According to PET-MAD-S 1.6 (machine-learned potential), rhombohedral Al2As4Ga3Sb (R3m) has a shear modulus (Hill average) of 37.30 GPa, a Young's modulus (Hill average) of 93.01 GPa, an elastic constant C11 of 115.2 GPa, an elastic constant C12 of 36.05 GPa, an elastic constant C13 of 29.70 GPa and an elastic constant C33 of 129.9 GPa.

At the rigid-ion Morse (force field) level, Ba2ZrSnO6 (Fm-3m) shows a shear modulus (Hill average) of 96.30 GPa, a Young's modulus (Hill average) of 242.0 GPa, an elastic constant C11 of 307.7 GPa, an elastic constant C12 of 94.43 GPa, an elastic constant C44 of 89.98 GPa and a Poisson's ratio (Hill average) of 0.256.

According to PET-OMAD-S (machine-learned potential), monoclinic Ag2CuSn (P2_1/m) has a shear modulus (Hill average) of 27.50 GPa, a Young's modulus (Hill average) of 75.60 GPa, a Poisson's ratio (Hill average) of 0.374, a longitudinal speed of sound in a polycrystal of 3.723 km/s, a transverse speed of sound in a polycrystal of 1.669 km/s and an elastic Debye temperature of 219.1 K.

At the SevenNet-l3i5 (machine-learned potential) level, rhombohedral Al3N8V3 (R3) shows a shear modulus (Hill average) of 38.46 GPa, a Young's modulus (Hill average) of 105.8 GPa, an elastic constant C11 of 210.7 GPa, an elastic constant C12 of 125.5 GPa, an elastic constant C13 of 103.9 GPa and an elastic constant C33 of 189.9 GPa.